Rh15B16IO48 [P-1] by B3LYP => ρ 5.74 g/cm3
InPS4 [I-4] by r²SCAN+rVV10 => ρ 3.15 g/cm3, signed distance to the hull of all other phases (positive above) 1 meV atom⁻¹, cohesive energy 3.56 eV per atom [measured: density 3.16 g/cm³ (tetragonal)]
Hf (hafnium) [Amm2] by r2SCAN => ρ 12.88 g/cm3, cohesive energy 6.15 eV per atom, N(E_F) 0.891 per eV per atom [measured: Hf (P63/mmc): density 13.36 g/cm³ (298 K, theoretical (fully dense)), cohesive energy 619 kJ/mol (0 K)]
Ti5N4 [P-3m1] by r2SCAN => ρ 5.23 g/cm3, signed distance to the hull of all other phases (positive above) 34 meV atom⁻¹, cohesive energy 6.52 eV per atom, N(E_F) 0.42 per eV per atom
Rh2InP2 [I4/mmm] by r²SCAN+rVV10 => ρ 6.63 g/cm3, signed distance to the hull of all other phases (positive above) 248 meV atom⁻¹, cohesive energy 4.72 eV per atom, N(E_F) 0.27 per eV per atom
Al3SbBr6 [P21] by r2SCAN => ρ 3.24 g/cm3, signed distance to the hull of all other phases (positive above) 35 meV atom⁻¹, cohesive energy 3.15 eV per atom
Sn3NiCo [P-3m1] by r2SCAN => ρ 8.50 g/cm3, signed distance to the hull of all other phases (positive above) 71 meV atom⁻¹, cohesive energy 3.81 eV per atom, N(E_F) 0.45 per eV per atom
ZrMg3Ca6Li2S12 [C2] by r²SCAN+rVV10 => ρ 2.53 g/cm3, signed distance to the hull of all other phases (positive above) 154 meV atom⁻¹, cohesive energy 4.65 eV per atom
Ta4Cu3O12 [R3c] by r2SCAN => ρ 8.45 g/cm3, signed distance to the hull of all other phases (positive above) 72 meV atom⁻¹, cohesive energy 6.45 eV per atom, N(E_F) 0.27 per eV per atom
WHf2Lu2Si4 [Pnma] by r2SCAN => ρ 10.39 g/cm3, signed distance to the hull of all other phases (positive above) 2 meV atom⁻¹, cohesive energy 6.12 eV per atom, N(E_F) 0.43 per eV per atom
PbPt24Ni6Ho [P4/mmm] by r2SCAN => ρ 18.57 g/cm3, N(E_F) 0.90 per eV per atom
Cs2W3O8F4 [C2] by r²SCAN+rVV10 => ρ 5.81 g/cm3, signed distance to the hull of all other phases (positive above) 28 meV atom⁻¹, cohesive energy 5.75 eV per atom
LiVO4H2 [C2] by r²SCAN+rVV10 => ρ 2.45 g/cm3, signed distance to the hull of all other phases (positive above) 49 meV atom⁻¹, cohesive energy 4.78 eV per atom
AlCo2Ta2Sb [I-42d] by r2SCAN => ρ 10.61 g/cm3, cohesive energy 5.57 eV per atom
InLuSe2 [P63/mmc] by r²SCAN+rVV10 => ρ 6.93 g/cm3, cohesive energy 4.60 eV per atom
Zr2Au3Al4 [Cmce] by r2SCAN => ρ 9.25 g/cm3, signed distance to the hull of all other phases (positive above) 5 meV atom⁻¹, cohesive energy 4.62 eV per atom, N(E_F) 0.29 per eV per atom
HeAl16 [Im-3m] by r2SCAN => ρ 2.70 g/cm3, cohesive energy 3.16 eV per atom, N(E_F) 0.371 per eV per atom
HgMgSe2 [Pmn21] by r²SCAN+rVV10 => ρ 5.79 g/cm3, signed distance to the hull of all other phases (positive above) 35 meV atom⁻¹, cohesive energy 2.82 eV per atom
PaYO4 [C2/m] by r2SCAN => ρ 8.22 g/cm3, signed distance to the hull of all other phases (positive above) 14 meV atom⁻¹, cohesive energy 7.65 eV per atom
RhSc6LiBr12 [R-3] by r²SCAN+rVV10 => ρ 4.24 g/cm3, signed distance to the hull of all other phases (positive above) -4 meV atom⁻¹, cohesive energy 4.27 eV per atom
Pb13Pd4Ca3 [P42/mmc] by r2SCAN => ρ 9.96 g/cm3, signed distance to the hull of all other phases (positive above) 67 meV atom⁻¹, cohesive energy 3.27 eV per atom, N(E_F) 0.39 per eV per atom
Ag2HgGeTe4 [I-42m] by r²SCAN+rVV10 => ρ 6.56 g/cm3, signed distance to the hull of all other phases (positive above) 12 meV atom⁻¹, cohesive energy 2.73 eV per atom, N(E_F) 0.02 per eV per atom
PbPd2La [Fm-3m] by r2SCAN => ρ 10.53 g/cm3, signed distance to the hull of all other phases (positive above) 91 meV atom⁻¹, cohesive energy 4.42 eV per atom, N(E_F) 0.75 per eV per atom
Al4IrRh5CsTe2 [Pmmm] by r2SCAN => ρ 8.10 g/cm3, signed distance to the hull of all other phases (positive above) 24 meV atom⁻¹, cohesive energy 5.07 eV per atom, N(E_F) 0.33 per eV per atom
InAuO2 [C2/m] by r2SCAN => ρ 9.66 g/cm3, cohesive energy 4.04 eV per atom
Ga6La4BrF [R3m] by r²SCAN+rVV10 => ρ 6.17 g/cm3, signed distance to the hull of all other phases (positive above) 48 meV atom⁻¹, cohesive energy 4.49 eV per atom, N(E_F) 0.34 per eV per atom
NiGeO6H6 [R-3] by r²SCAN+U => ρ 3.76 g/cm3, signed distance to the hull of all other phases (positive above) -13 meV atom⁻¹
beta-CsBiS2 [P21/c] by r2SCAN => ρ 4.86 g/cm3, signed distance to the hull of all other phases (positive above) 10 meV atom⁻¹, cohesive energy 3.11 eV per atom
TaSbO5 [P21/c] by r2SCAN => ρ 7.68 g/cm3, signed distance to the hull of all other phases (positive above) -22 meV atom⁻¹, cohesive energy 5.76 eV per atom
Cu3YI6 [Pmn21] by r²SCAN+rVV10 => ρ 5.34 g/cm3, signed distance to the hull of all other phases (positive above) 28 meV atom⁻¹, cohesive energy 3.28 eV per atom
NiCo2 [P-3m1] by r2SCAN => ρ 9.19 g/cm3, signed distance to the hull of all other phases (positive above) 28 meV atom⁻¹, cohesive energy 4.70 eV per atom, N(E_F) 0.64 per eV per atom
AlP (aluminum phosphide) [Pbca] by r²SCAN+rVV10 => ρ 2.32 g/cm3, signed distance to the hull of all other phases (positive above) 46 meV atom⁻¹, cohesive energy 4.34 eV per atom [measured: AlP (zincblende, F-43m): density 2.42 g/cm³ (298 K), cohesive energy 198 kcal/mol]